First-principles data

We ran HSE06 on r2SCAN geometries on an O atom (bonded to 2 In and 1 Zn; 3.48 Å from the defect) at interstitial H (charge +1; as a hydroxyl; nearest metals Zn at 2.6 Å, Zn at 2.6 Å and In at 3.1 Å) in amorphous InGaZnO4 of low density (4.75 g/cm³) (remark: such values missed their lab check; a learned potential made the glass) and found that its C_Q (e²qQ/h) of ¹⁷O is 5.10 MHz.
When an O atom (bonded to 1 In and 3 Zn at 1.98 to 2.17 Å) in amorphous In-Ga-Zn oxide (In:Ga:Zn = 5:1:6) (defect-free, quenched sample 2) is calculated with LAK on r2SCAN geometries (remark: such values missed their lab check; a learned potential made the glass), the C_Q (e²qQ/h) of ¹⁷O is -4.82 MHz.
We ran LAK on r2SCAN geometries on an O atom (bonded to 3 Ga; 2.75 Å from the defect) at an O vacancy (charge 0; the missing O was bonded to 1 In and 2 Ga; nearest metals In at 1.4 Å, Ga at 2.0 Å, Ga at 2.5 Å, Zn at 3.5 Å and Ga at 3.5 Å) in amorphous In-Ga-Zn oxide (In:Ga:Zn = 2:3:1) (remark: such values missed their lab check; a learned potential made the glass) and found that its C_Q (e²qQ/h) of ¹⁷O is 4.97 MHz.
When an O atom (bonded to 1 In and 3 Zn at 1.85 to 2.20 Å) in amorphous mixed oxide of indium, gallium and zinc in the atomic proportions 1:1:4 (quenched structure 2, no defects) is calculated with HSE06 on r2SCAN geometries (remark: such values missed their lab check; a learned potential made the glass), the C_Q (e²qQ/h) of ¹⁷O is 1.90 MHz.
We ran LAK on r2SCAN geometries on an O atom (bonded to 2 In and 2 Zn; 3.05 Å from the defect) (the higher in coupling of 2 such) at an O vacancy (charge 0; the missing O was bonded to 1 In, 1 Ga and 2 Zn; nearest metals In at 1.5 Å, Zn at 2.2 Å, Zn at 2.3 Å, Ga at 2.7 Å and Zn at 3.5 Å) in amorphous mixed oxide of indium, gallium and zinc in the atomic proportions 1:1:2 (remark: such values missed their lab check; a learned potential made the glass) and found that its C_Q (e²qQ/h) of ¹⁷O is 1.93 MHz.
We ran LAK on r2SCAN geometries on an O atom (bonded to 2 In, 1 Ga and 1 Zn at 1.90 to 2.36 Å) in amorphous mixed oxide of indium, gallium and zinc in the atomic proportions 2:2:1 (quenched structure 3, no defects) (remark: such values missed their lab check; a learned potential made the glass) and found that its C_Q (e²qQ/h) of ¹⁷O is -1.49 MHz.
We ran LAK on r2SCAN geometries on an O atom (bonded to 2 In, 1 Ga and 1 Zn; 3.37 Å from the defect) at interstitial H (charge -1; as a hydroxyl; nearest metals In at 2.4 Å, Zn at 2.6 Å, In at 2.8 Å, In at 2.8 Å and In at 3.1 Å) in amorphous mixed oxide of indium, gallium and zinc in the atomic proportions 4:1:1 (remark: such values missed their lab check; a learned potential made the glass; metals trap two of the electrons, and in HSE06 such forms are almost never as stable as charge +1; includes a lasting rearrangement of the glass) and found that its C_Q (e²qQ/h) of ¹⁷O is 2.61 MHz.
We ran HSE06 on r2SCAN geometries on an O atom (bonded to 3 Ga at 1.87 to 1.89 Å) in amorphous Ga2O3 (defect-free, quenched sample 3) (remark: such values missed their lab check; a learned potential made the glass) and found that its C_Q (e²qQ/h) of ¹⁷O is 6.30 MHz.
We ran HSE06 on r2SCAN geometries on an O atom (bonded to 1 In, 1 Ga and 1 Zn; 3.18 Å from the defect) at interstitial H (charge +1; as a hydroxyl; nearest metals Zn at 2.3 Å, In at 2.6 Å, In at 2.7 Å, In at 2.7 Å and Zn at 3.0 Å) in amorphous In-Ga-Zn oxide (In:Ga:Zn = 5:1:3) (remark: such values missed their lab check; a learned potential made the glass) and found that its C_Q (e²qQ/h) of ¹⁷O is 5.78 MHz.
When an O atom (bonded to 1 In, 1 Ga and 1 Zn; 2.97 Å from the defect) at an O vacancy (charge 0; the missing O was bonded to 1 In and 2 Ga; nearest metals Ga at 1.5 Å, In at 1.7 Å, Ga at 2.9 Å, In at 3.0 Å and Zn at 3.2 Å) in amorphous mixed oxide of indium, gallium and zinc in the atomic proportions 4:2:3 is calculated with HSE06 on r2SCAN geometries (remark: such values missed their lab check; a learned potential made the glass), the C_Q (e²qQ/h) of ¹⁷O is 4.89 MHz.
When an O atom (bonded to 2 In and 1 Zn; to 3 In and 1 Zn without the defect; 3.66 Å from the defect) at interstitial H (charge -1; as a hydroxyl; nearest metals Zn at 2.4 Å, Zn at 2.4 Å, In at 2.5 Å, In at 2.6 Å and Zn at 3.4 Å) in indium zinc oxide (amorphous, 1 In per 3 Zn) is calculated with HSE06 on r2SCAN geometries (remark: such values missed their lab check; a learned potential made the glass; it may ionize in a larger cell; metals trap two of the electrons, and in HSE06 such forms are almost never as stable as charge +1), the C_Q (e²qQ/h) of ¹⁷O is 5.57 MHz.
We ran r2SCAN on an O atom (bonded to 2 In and 2 Zn; 3.27 Å from the defect) at an O vacancy holding one H (charge -1; as H on metal; the missing O was bonded to 2 In and 1 Zn; nearest metals In at 1.6 Å, In at 2.1 Å, In at 2.2 Å, Zn at 2.6 Å and Zn at 3.1 Å) in amorphous mixed oxide of indium, gallium and zinc in the atomic proportions 3:1:1 (remark: such values missed their lab check; a learned potential made the glass; it may ionize in a larger cell; metals trap two of the electrons, and in HSE06 such forms are almost never as stable as charge +1) and found that its C_Q (e²qQ/h) of ¹⁷O is -2.60 MHz and its quadrupole asymmetry parameter η is 0.82.
When an O atom (bonded to 1 Ga and 3 Zn; 2.73 Å from the defect) at an O vacancy (charge +2; the missing O was bonded to 1 Ga and 3 Zn; nearest metals Zn at 1.9 Å, Zn at 2.4 Å, Ga at 2.8 Å, Zn at 3.0 Å and Zn at 3.1 Å) in amorphous mixed oxide of indium, gallium and zinc in the atomic proportions 1:3:6 is calculated with LAK on r2SCAN geometries (remark: such values missed their lab check; a learned potential made the glass), the C_Q (e²qQ/h) of ¹⁷O is 4.67 MHz.
When an O atom (bonded to 1 In and 3 Zn; 3.08 Å from the defect) at an O vacancy holding one H (charge -1; as H on metal; the missing O was bonded to 4 Zn; nearest metals Zn at 1.8 Å, Zn at 1.9 Å, Zn at 2.1 Å, Zn at 2.7 Å and Zn at 3.1 Å) in indium zinc oxide (amorphous, 1 In per 5 Zn) is calculated with LAK on r2SCAN geometries (remark: such values missed their lab check; a learned potential made the glass; it may ionize in a larger cell; metals trap two of the electrons, and in HSE06 such forms are almost never as stable as charge +1), the C_Q (e²qQ/h) of ¹⁷O is 5.34 MHz.
We ran LAK on r2SCAN geometries on an O atom (bonded to 2 In and 2 Ga; 3.16 Å from the defect) at an O vacancy (charge +2; the missing O was bonded to 2 In, 1 Ga and 1 Zn; nearest metals In at 2.1 Å, Zn at 2.4 Å, Ga at 2.4 Å, In at 2.7 Å and In at 3.5 Å) in amorphous mixed oxide of indium, gallium and zinc in the atomic proportions 2:1:1 (remark: such values missed their lab check; a learned potential made the glass; the structure isn't a minimum in HSE06) and found that its C_Q (e²qQ/h) of ¹⁷O is 2.56 MHz.
When an O atom (bonded to 1 In, 1 Ga and 1 Zn; 3.21 Å from the defect) (the lower in coupling of 2 such) at an O vacancy (charge +2; the missing O was bonded to 2 Ga and 1 Zn; nearest metals Ga at 2.3 Å, Zn at 2.7 Å, Ga at 3.2 Å, Ga at 3.4 Å and Zn at 3.5 Å) in amorphous mixed oxide of indium, gallium and zinc in the atomic proportions 1:3:2 is calculated with HSE06 on r2SCAN geometries (remark: such values missed their lab check; a learned potential made the glass), the C_Q (e²qQ/h) of ¹⁷O is 4.40 MHz.
We ran HSE06 on r2SCAN geometries on an O atom (bonded to 3 Ga; 2.99 Å from the defect) at an O vacancy holding one H (charge +1; as H on metal; the missing O was bonded to 1 In, 1 Ga and 1 Zn; nearest metals Ga at 1.8 Å, In at 2.1 Å, Zn at 2.5 Å, Ga at 2.8 Å and Zn at 3.4 Å) in amorphous In-Ga-Zn oxide (In:Ga:Zn = 1:2:1) (remark: such values missed their lab check; a learned potential made the glass) and found that its C_Q (e²qQ/h) of ¹⁷O is 4.42 MHz.
When an O atom (bonded to 3 In at 2.07 to 2.14 Å) in indium gallium oxide (amorphous, 3 In per 1 Ga) (quenched structure 3, no defects) is calculated with LAK on r2SCAN geometries (remark: such values missed their lab check; a learned potential made the glass), the C_Q (e²qQ/h) of ¹⁷O is 3.79 MHz.